Formula; Symmetry; Theory; Result
DyNiCuSi2; No. 129; r²SCAN; phonon-limited resistivity at 300 K along the most conductive direction (r2SCAN) 8.76 μΩ-cm
LiCuSb; No. 216; r²SCAN; "phonon-limited resistivity at 300 K along the most conductive direction (r2SCAN) 8.20 μΩ-cm; ρ_max/ρ_min over crystal directions in r2SCAN 1.00; electrical resistivity due to phonon scattering at 77 K, calculated with Ziman's formula and the r2SCAN functional 1.28 μΩ-cm; temperature coefficient of resistivity (TCR) due to electron-phonon scattering at 300 K, calculated with r2SCAN 0.367 % per K; Drude momentum relaxation time at T = 300 K calculated with r²SCAN 13.4 fs; r2SCAN plasma frequency 6.68 eV"